Calculations on Ta₃Ti₂N₅ (P6̄m2) with DFT-HSE06 yield a density of states within about 0.2 eV of the Fermi energy of 0.138 states/eV per atom, a spin polarization near E_F of -71.88 % and a highest spin moment of any atom of 0.605 μB. Calculations on chalcopyrite CuTlTe₂ (biaxial ε_∥ = -0.5%, (001) plane) with DFT-PBEsol yield a density of states within about 0.2 eV of the Fermi energy of 0.122 states/eV per atom, a strain energy per atom of 0.226 meV/atom and a mean in-plane stress σ_∥ (positive = tensile) of -0.254 GPa. Calculations on Rh₂CuAl (P4/mmm) with v2-sregTM yield a density of states within about 0.2 eV of the Fermi energy of 0.979 states/eV per atom and a mean carrier speed at the Fermi energy of 2.863 10⁵ m/s. With BEEF-vdW, we obtain for GePbCSn (P4̄m2) a density of states within about 0.2 eV of the Fermi energy of 0.276 states/eV per atom. Calculations on 1T-titanium diselenide with HSE06+D3(BJ) yield a density of states within about 0.2 eV of the Fermi energy of 0.102 states/eV per atom. With v2-sregTM, we obtain for Mg₂CoSn (P6₃/mmc) ([112̄0] axis strained uniaxially by +1%) a density of states within about 0.2 eV of the Fermi energy of 0.582 states/eV per atom. With DFT-PBEsol, we obtain for V4Rh (I4/m) a density of states within about 0.2 eV of the Fermi energy of 0.734 states/eV per atom, a G_VRH of 90.79 GPa, an aggregate Young's modulus Y (VRH) of 240.2 GPa, an elastic stiffness constant C11 of 352.8 GPa, an elastic stiffness constant C12 of 178.4 GPa and an elastic stiffness constant C13 of 155.2 GPa. Calculations on cupric oxide (CuO) (P4₂/mmc) ([001] axis strained uniaxially by -2.4%) with SCAN yield a density of states within about 0.2 eV of the Fermi energy of 0.518 states/eV per atom and a mean carrier speed at the Fermi energy of 3.178 10⁵ m/s. Calculations on PbSn (R3̄m) ([11̄00] axis strained uniaxially by -3%) with PBEsol+SOC yield a density of states within about 0.2 eV of the Fermi energy of 0.160 states/eV per atom. Calculations on ZrTi2SSe5 (P3m1) with DFT-PBEsol yield a density of states within about 0.2 eV of the Fermi energy of 0.255 states/eV per atom. Calculations on ZrPd₂P₂ (P3̄m1) with DFT (LDA) yield a density of states within about 0.2 eV of the Fermi energy of 0.640 states/eV per atom. Calculations on NiZnAl (P4₂/mmc) (in the unit cell of NiZnGa) with TM yield a density of states within about 0.2 eV of the Fermi energy of 0.375 states/eV per atom and a highest spin moment of any atom of 0.000 μB. Calculations on Ru4GeSi (P4/mmm) (on the lattice of Pt4GeSi) with r2SCAN+SOC yield a density of states within about 0.2 eV of the Fermi energy of 1.358 states/eV per atom. Calculations on NiAuIn (Imma) (+3% uniaxial strain along [010]) with DFT-HSE06 yield a density of states within about 0.2 eV of the Fermi energy of 0.312 states/eV per atom, a strain energy per atom of 3.851 meV/atom and a uniaxial tensile stress (negative in compression) of 2.247 GPa. Calculations on In₂Al₂As₃Bi (Pmm2) with DFT (LDA) yield a density of states within about 0.2 eV of the Fermi energy of 0.040 states/eV per atom. With DFT-r2SCAN, we obtain for LaCuPb (P6₃mc) (in the unit cell of LaAgPb) a density of states within about 0.2 eV of the Fermi energy of 0.168 states/eV per atom. Calculations on Ti₆GaC (R3̄) with rev-vdW-DF2 yield a density of states within about 0.2 eV of the Fermi energy of 1.053 states/eV per atom. With HISS, we obtain for V₃Mo (Immm) a density of states within about 0.2 eV of the Fermi energy of 0.978 states/eV per atom and a mean carrier speed at the Fermi energy of 4.318 10⁵ m/s. Calculations on SrZn₂GaSi (I4mm) (+2.4% axial strain along [100] at fixed cross-section) with r2SCAN+D4 yield a density of states within about 0.2 eV of the Fermi energy of 0.240 states/eV per atom, a strain energy per atom of 4.163 meV/atom and a uniaxial tensile stress (negative in compression) of 2.901 GPa. Calculations on Ni2AgSb (Fm-3m) with SCAN yield a density of states within about 0.2 eV of the Fermi energy of 0.510 states/eV per atom and a mean carrier speed at the Fermi energy of 6.338 10⁵ m/s. With r2SCAN+rVV10, we obtain for MoRu₄Co (R3) (biaxial ε_∥ = +0.8%, (0001) plane) a density of states within about 0.2 eV of the Fermi energy of 1.155 states/eV per atom, a strain energy per atom of 3.101 meV/atom and a mean in-plane stress σ_∥ (positive = tensile) of 4.641 GPa. With HISS, we obtain for Sc₄TiN₄ (I4/m) a density of states within about 0.2 eV of the Fermi energy of 0.284 states/eV per atom. With SCAN, we obtain for Zn₂LaInSi (I4mm) (in the unit cell of Mg₂LaInSi) a density of states within about 0.2 eV of the Fermi energy of 0.565 states/eV per atom. With vdW-DF-cx, we obtain for Hf₂Mo (I4/mmm) (in the unit cell of Nb₂Mo) a density of states within about 0.2 eV of the Fermi energy of 1.335 states/eV per atom and a mean carrier speed at the Fermi energy of 3.683 10⁵ m/s.